First-principles data

Calculations on a (11-20) slab of Hf2PbC (hafnium lead carbide) (space group P63/mmc) (5.0 Å film) with r2SCAN+rVV10+SOC (remark: doubtful: it includes the strain energy of another functional's geometry) yield a surface energy of 2.2 J/m2.
Calculations on Nb2Sn3S7Se3 (space group Cm) with rVV10 yield a formation energy of -0.6 eV/atom.
Calculations on the (100) surface of Li2BaSiTe4 (space group I-42m) (3.7 Å film) with HSEsol yield a calculated smallest direct gap of 2.379 eV.
Calculations on InGaAl3P5 (space group R3m) with r2SCAN yield a formation energy of -0.6 eV/atom.
With r2SCAN+D3(BJ), we obtain for a neutral Hg-on-S antisite (next to 2 Hg) in CdHg5S6 (space group P1) (24-atom cell) a mean outward shift of the defect site's first shell of neighbours of 0.321 Å and a largest shift of a host atom of 0.567 Å.
With PBEsol, we obtain for the (10-11) surface of Fe2CoNi2 (space group R-3m) (4.3 Å film) a net magnetic moment of 1.7 μB/atom.
Calculations on In2Ga3P4As (space group Cm) with PET-OMat-S (machine-learned potential) yield an elastic Debye temperature of 335.3 K.
Calculations on a (10-10) film of MgLaCu2 (about 8 Å thick) with PBEsol yield a work function of 3.1 eV.
With optB88-vdW, we obtain for AuAgSb (space group F-43m) a density of states within about 0.2 eV of the Fermi level of 0.344 states/eV per atom and a mean Fermi velocity of 9.404 10⁵ m/s.
With r2SCAN+rVV10, we obtain for a (010) slab of BaMnF4 (barium manganese fluoride) (space group Cmc21) (22.6 Å film) (remark: not the ground state) a largest spin moment on one atom of 4.395 μB.
With PBEsol, we obtain for K2MnGeF6(10-10) (space group R-3) (3.5 Å film) a net magnetic moment of 0.5 μB/atom.
Calculations on LaRh2B2N (space group I4/mmm) with r2SCAN-L yield a density of states within about 0.2 eV of the Fermi level of 0.173 states/eV per atom.
Calculations on Ga substituting for Ge (site 1 of 2) in Hf3Ge3N8 (space group C2) (1 in 6) with WC yield a calculated widest gap near the Fermi level of 1.818 eV and a calculated gap between filled and empty levels of 0.000 eV.
With PBEsol, we obtain for KHfBr3 (space group P63/mmc) a formation energy of -1.4 eV/atom.
With PBEsol, we obtain for the (110) surface of ScTi4Ir5 (space group P4/mmm) (6.2 Å film) a work function of 4.4 eV.
Calculations on Rh2Co2Hg2AlGa (space group P-4m2) with PBEsol yield a volume of 14 Å³/atom.
Calculations on AgCu(101) (space group P4/nmm) (8.3 Å film) with r2SCAN+D3(BJ) yield a density of states within about 0.2 eV of the Fermi level of 0.302 states/eV per atom.
Calculations on a (100) thin film of Sr2Pd2Ga (about 10 Å thick (on the ordered crystal's own axes), with Ca for the outermost Sr) with r2SCAN yield a work function of 3.1 eV.
With SCAN0, we obtain for a Hf dopant on a Cu site (HfCu) in β-CuCNS (space group R3m) (1 in 8) a calculated gap between filled and empty levels of 1.924 eV, a net spin moment of the cell of 3 μB and a largest spin moment on one atom of 1.221 μB.
Calculations on an In dopant on a Si site (InSi) (site 1 of 2) in δ′-strontium metasilicate (space group P21/c) (1 in 8) with DSH (remark: doubtful) yield a calculated widest gap near the Fermi level of 5.266 eV.
With HISS, we obtain for the (010) surface of CoPdNi3 (space group Cm) (7.6 Å film) a calculated band gap of 0.0 eV.
Calculations on a neutral native Po interstitial (Po_{i}) in NiPo (nickel polonide) (space group P63/mmc) (32-atom cell, Ni-rich) with r2SCAN+rVV10 yield a formation energy of 4.8 eV.
Calculations on SrMgAu(001) (space group Pnma) (8.9 Å film) with PBEsol yield a work function of 2.6 eV.
Calculations on a neutral missing Ca atom (VCa) (4-fold site) in Ca2Pb (dicalcium plumbide) (space group Pnma) (24-atom cell) with PBEsol yield a mean outward shift of the defect site's first shell of neighbours of 0.052 Å and a largest shift of a host atom of 0.390 Å.
Calculations on the (100) surface of Y2PdGe (space group P21/m) (10.8 Å film) with optB88-vdW (remark: doubtful: it includes the strain energy of another functional's geometry) yield a surface energy of 1.1 J/m2.
With r2SCAN+D3(BJ), we obtain for TaW3S2Se6 (space group P-6m2) a density of states within about 0.4 eV of the Fermi level of 0.169 states/eV per atom.
Calculations on FeCo4 (space group P-6m2) with HSE06 yield a density of states within about 0.4 eV of the Fermi level of 0.473 states/eV per atom, a spin polarisation near the Fermi level of -53.72 % and a largest spin moment on one atom of 3.104 μB.
With PBEsol, we obtain for a neutral missing Mg atom (VMg) in Mg2GeO4 (magnesium orthogermanate) (space group Pbam) (28-atom cell) a net spin moment of the cell of 1.999 μB.
Calculations on BaAuSb (space group P63/mmc) with LDA yield a calculated gap between filled and empty levels of 0.000 eV.
Calculations on Hf6GaBi2 (space group P-62m) with HSE06 yield a density of states within about 0.4 eV of the Fermi level of 0.275 states/eV per atom.
With HSE06, we obtain for a two-dimensional (2D) nanosheet of FeTa2S6 (space group C2/m) (1 layer) (remark: doubtful) an electron affinity of 5.6 eV.
With HISS, we obtain for a (001) slab of KBH4 (potassium borohydride) (space group P42/nmc) (9.8 Å film) an electron affinity of 0.6 eV.